When Ba2ScAsS3O3 (space group Fmm2, orthorhombic) is calculated with r2SCAN, the electron effective mass is 0.43 m₀.

When Ga2SiSe (space group I-42d, tetragonal) is calculated with LDA (remark: doubtful), the electron effective mass is 0.07 m₀.

We ran PBEsol on AgZnAlTe3 (space group Cm, monoclinic) and found that its electron effective mass is 0.09 m₀.

We ran r²SCAN+SOC on Al5Sb3Se3 (space group Pmm2) and found that its electron effective mass is 0.25 m₀.

We ran PBEsol on CaMg2S3 (space group P-3m1, trigonal) and found that its electron effective mass is 0.47 m₀.

We ran r2SCAN on Ba2SrCaBi2Br2 (space group R3m, rhombohedral) (remark: doubtful) and found that its electron effective mass is 0.79 m₀.

We ran LDA on GaAlPSb (space group Pmm2, orthorhombic) (remark: doubtful: the gap is so narrow that the bands may be inverted) and found that its electron effective mass is 0.15 m₀.

We ran r2SCAN on InAl2P2As (space group P3m1) and found that its electron effective mass is 0.34 m₀.

We ran HSE06 on AgAl2Se3I (space group Cm, monoclinic) and found that its electron effective mass is 0.21 m₀.

We ran r2SCAN on CsRbHfCl2I4 (space group Cm, monoclinic) (remark: doubtful) and found that its electron effective mass is 1.56 m₀.

We ran LDA on Ba2ScAuO4 (space group P4/mmm, tetragonal) and found that its electron effective mass is 1.20 m₀.

We ran mTASK on In3GaSb4 (space group P-4m2, tetragonal) (remark: doubtful: the gap is so narrow that the bands may be inverted) and found that its electron effective mass is 0.02 m₀.

When LiSrSb (space group P4/nmm) is calculated with LMBJ (remark: doubtful), the electron effective mass is 0.57 m₀.

We ran HSE12 on Cs2CaGeCl6 (space group Fm-3m, cubic) and found that its electron effective mass is 0.54 m₀.

We ran r2SCAN on Ca4PAsO (space group I4mm, tetragonal) and found that its electron effective mass is 0.31 m₀.

When Mg3InGaO6 (space group R3m) is calculated with r2SCAN, the electron effective mass is 0.32 m₀.